First-principles data

When ZrSiC2 [P63mc] is calculated with r²SCAN, the calculated bandgap is 1.09 eV.